Computed values

We ran PBEsol ΔSCF on r2SCAN+rVV10 geometries on a surface Al atom (bonded to F and 4 O, and to N of the adsorbate; 1.7 Å below the adsorbate-free surface's top heavy atom) beside intact adsorbed N2H4 on F/a-Al2O3 at 7.2 F atoms nm⁻² (coverage 0.90 per nm²) (remark: its lab check passed, but had no case like this; one small patch, and a learned potential made the glass; the surface is metastable, as it has a lower form; its calibration, in a metal, may not carry over) and found that its Al 2p3/2 binding energy (referenced to the vacuum level of the adsorbate-free surface, calibrated to one measured line) is 81.38 eV.

When a surface Al atom (bonded to 3 N, and to C of the adsorbate; 0.1 Å above the adsorbate-free surface's top heavy atom; one of 2 alike) beside reacted InMe3 (split into CH3In (on N) and 2 × CH3 (on Al)) on pristine AlN(10-10) (coverage 1.08 per nm²) is calculated with r2SCAN ΔSCF on r2SCAN+rVV10 geometries (remark: its lab check passed, but had no case like this; its calibration, in a metal, may not carry over; other products may be lower), the Al 2p3/2 binding energy (referenced to the vacuum level of the adsorbate-free surface, calibrated to one measured line) is 77.55 eV.